wurtzite gallium mononitride in P6<sub>3</sub>mc, substitutional Li impurity at the Ga site (Li<sub>Ga</sub>), charge 0, Cs but nearly C3v symmetry, local vibrational mode: the 5th highest of 5, in a phonon gap
functional: r²SCAN
remark: its lab check passed, but had no case like this
harmonic frequency shift on replacing the defect's ⁷Li with ⁶Li: 14.2 cm⁻¹
harmonic wavenumber shift Δν for ¹⁵N-for-¹⁴N substitution at one nitrogen atom 1.99 Å from the defect's lithium: -1.7 cm⁻¹

4H-carborundum, F–B defect pair (F<sub>i</sub>–B<sub>Si</sub>), 4H polytype, charge 0, Cs symmetry, local vibrational mode: the highest of 4
functional: r²SCAN
remark: the structure may be metastable in r2SCAN; may lie within the host's longitudinal optical band
isotopic shift Δν in the harmonic approximation (¹⁰B relative to ¹¹B at the B atom of the defect): 2.4 cm⁻¹